Calculated properties

Calculations on the reaction Cu(cyclo[CCHCHCHCH])(P(CH3)3)* → Cu(P(CH3)3)* + cyclo[CCHCHCHCH]* on Al/Cu-terminated η2-CuAl(001) (axes b < c < a) with r2SCAN+rVV10//rev-vdW-DF2 (remark: this method puts whole depositions too far uphill) yield a reaction energy with each species adsorbed separately of -0.11 eV.
With r2SCAN-D4/SMD//B3LYP-D4, we obtain for the aqueous cleavage of the B-O bond of B(OH)F-OSi(OH)3 (a cluster model of borosilicate glass) by HO2⁻ (keeping its O-O bond) (extra explicit waters: 3, etchant: 1 M, mechanism: associative, path: alternative to the lowest found) (remark: this method missed its lab check) a Δ‡G at 25 °C (greatest increase from the reactants or any preceding local minimum) of 80.2 kJ/mol.